DFT results

At the r2SCAN+rVV10 on rescaled r2SCAN geometries level, interstitial B in CoSi2 (Fm-3m) (B takes a site of Co and pushes that atom out, under 1 bar each of B2H6 and H2, if no compound forms) (remark: not checked against measurements; the lowest interstitial has a host atom off its site, which may take a high barrier to reach; in the undisturbed crystal it would dissolve less, bind to vacancies much more strongly and perhaps move faster; beyond the dilute limit, so only a formal value) shows a log10 of the boron solubility (atoms per host atom) at 100 °C of -1.0, a log10 of the boron solubility (atoms per host atom) at 400 °C of 2.1 and a log10 of the boron solubility (atoms per host atom) at 800 °C of 3.7.
At the r²SCAN level, B trapped at a vacancy in Ta (Im-3m) (vacancies in equilibrium, under 1 bar each of B2H6 and H2, if no compound forms) (remark: not checked against measurements) shows a log10 of the boron solubility (atoms per host atom) at 100 °C of -16.4 and a log10 of the boron solubility (atoms per host atom) at 400 °C of -5.9.